{"formula": "gaseous B(SMe)3", "case": "name: tris(methanethiolato)borane", "xc": "CCSD(T)//ωB97X-D3(BJ)", "remark": "not checked against measurements", "vertical IP [eV]": 8.85, "adiabatic ionization potential [eV]": 8.73}
{"formula": "gaseous GaEt3", "case": "name: triethylgallium (TEGa)", "xc": "ωB97X-D3(BJ)", "vibrational zero-point energy [eV]": 5.295}
{"formula": "the reaction CHNH2* → NH2* + CH* on Ni/Si-terminated NiSi(010) (axes b < a < c)", "xc": "harmonic transition-state theory on r2SCAN+rVV10//rev-vdW-DF2", "remark": "the same calculation in rev-vdW-DF2 missed its lab check on barriers", "base-10 logarithm of the forward reaction rate constant in s⁻¹ at 200 °C": 4.0, "base-10 logarithm of the forward reaction rate constant in s⁻¹ at 300 °C": 5.7, "base-10 logarithm of the forward reaction rate constant in s⁻¹ at 400 °C": 6.9, "log10 of the reverse rate constant in s⁻¹ at 300 °C, per site at unit coverages": -0.8}
{"formula": "EtSH adsorbed on β-Si3N4(0001) with 6.0 NH2 and 6.0 NH per nm²", "case": "coverage 0.67 per nm², intact", "xc": "r2SCAN+rVV10", "remark": "not checked against measurements", "adsorption energy E_ads (negative = exothermic) [eV]": -0.43}
{"formula": "α-quartz SiO2", "sg": "P3221", "case": "sulfur atom occupying an oxygen lattice site (SO), in its lowest form at each charge", "xc": "DD-r2SCAN", "remark": "the supercell may bias an open shell's anisotropy; not checked against measurements", "slope of defect formation energy vs. (001) biaxial tensile strain, charge state +1, Fermi level at VBM [meV/%]": -50, "dE_f/dε for uniaxial stress ∥ [100] (ε > 0 in tension, q = +1, E_F = E_VBM, min. over orientations) [meV/%]": -50, "max. dE_f/dε over orientations (uniaxial stress ∥ [100], tensile ε > 0, q = +1, E_F = E_VBM) [meV/%]": -4}
{"formula": "OH-terminated amorphous Al2O3 (7.2 OH nm⁻²)", "case": "reaction O-H* + SiCl4 → O-SiCl3* + HCl, 1.11 nm² cell, gas at 10 Pa", "xc": "transition-state theory on optB88-vdW//r2SCAN+rVV10", "remark": "r2SCAN+rVV10 missed its lab check on sticking probabilities; a higher saddle may lie on the way; includes a surface proton's move; one patch of a glass that a learned potential made; other bonds change too; the slab has a lower form", "log10 of the site-normalised net rate (s⁻¹) at 150 °C, parallel reactions not considered": 4.3, "log10 of the site-normalised net rate (s⁻¹) at 250 °C, parallel reactions not considered": 4.2, "log10 of the site-normalised net rate (s⁻¹) at 350 °C, parallel reactions not considered": 4.0, "log10 of the site-normalised net rate (s⁻¹) at 450 °C, parallel reactions not considered": 3.7}
{"formula": "gaseous MoCl2(NH2)⁻", "case": "quintet, anion of: amidodichloromolybdenum", "xc": "r2SCAN-D4//ωB97X-D3(BJ)", "triplet energy relative to the quintet (without ZPE) [eV]": 0.47}
{"formula": "dissociation of gaseous Bi(SiH3)2 into Bi(SiH3) and SiH3", "xc": "PBE0-D3(BJ)//ωB97X-D3(BJ)", "remark": "not checked against measurements", "dissociation energy at 0 K [eV]": 2.00}
{"formula": "elementary step *BF → *B + *F on Ru(0001)", "xc": "RPBE//rev-vdW-DF2", "remark": "not checked against measurements", "energy of reaction with all species adsorbed separately [eV]": 1.51}
{"formula": "bare W(110)", "case": "reaction Hf(NEtMe)4 → C12H31HfN4* + H* (by C-H scission; Hf(NEtMe)4 = tetrakis(ethylmethylamido)hafnium) at a full inhibitor layer of pyridine (bound by pyridine → C5H4N* + ½ H2; 4.7 per nm²), less one molecule per cell,, 1.48 nm² cell", "xc": "rev-vdW-DF2//r2SCAN+rVV10", "remark": "not checked against measurements; the inhibitors move aside, over an unknown barrier", "E_TS relative to the separated reactants [eV]": 0.76, "energy barrier with respect to the adsorbed state [eV]": 1.69, "shift of the transition-state energy by the inhibitor, inhibited less uninhibited surface, each at its best site [eV]": 3.58, "reaction energy before product desorption, relative to the separated reactants [eV]": -0.21}
{"formula": "4-layer stack of H-MoTe2 in AbA BcB CaC BcB stacking", "case": "sites lettered from the bottom, anions in capitals", "xc": "rev-vdW-DF2 with spin-orbit coupling", "remark": "not checked against measurements", "valence-band maximum (VBM) at K vs. vacuum above the slab [eV]": -4.898, "fraction of the VBM probability density in layer 1 from the bottom [%]": 0.00, "fraction of the VBM probability density in layer 2 from the bottom [%]": 2, "fraction of the VBM probability density in layer 3 from the bottom [%]": 96, "fraction of the VBM probability density in layer 4 from the bottom [%]": 2, "CB edge position (0.63 of the way from the zone centre to K) vs. top vacuum level [eV]": -4.116}
{"formula": "complex of one oxygen vacancy and 2 fluorine atoms near the a-Al2O3/a-InGaZnO4 interface", "case": "1.2 Å into the amorphous Al2O3 from interface 1", "xc": "HSE06", "remark": "one site in one model; includes a wider rearrangement of the stack; a lower structure may be missing; not checked against measurements", "binding energy of 2 F atoms relative to separate interstitials 4.2 Å into amorphous Al2O3 (positive if bound), Fermi level at the amorphous InGaZnO4 valence-band edge [eV]": 0.63, "interstitial-F binding energy (positive if bound) relative to 2 separate F_i 4.2 Å into amorphous Al2O3, Fermi energy at the a-InGaZnO4 gap center [eV]": 0.63, "E_b (positive = bound) vs. 2 isolated interstitial F atoms 4.2 Å into a-Al2O3, E_F at the CBM of a-InGaZnO4 [eV]": 0.63}